Simulation summary

ZnO (zinc oxide), N_O-F_O complex, charge +1, spin 1/2, about Cs symmetry, nucleus: Zn with 3 O at 1.95 to 1.97 Å and 1 N at 2.03 Å, 2.03 Å from the atom with the most spin, mean of 2 alike; PBEsol on HSE06 geometries; ⁶⁷Zn quadrupolar coupling constant C_Q: 9.96 MHz; net spin within the atom's Voronoi cell: 0.054 electrons
InGaZnO₄ (IGZO) (P2/m, No. 10), Oᵢ-Si_Ga complex, Ga and Zn ordered in rows, charge 0, spin 1/2, about C1 symmetry, nucleus: Zn with 5 O at 2.00 to 2.28 Å, 2.36 Å from the atom with the most spin; r²SCAN on HSE06 geometries (remark: this charge is never the stable one); ⁶⁷Zn quadrupolar coupling constant C_Q: -10.3 MHz; net spin within the atom's Voronoi cell: 0.015 electrons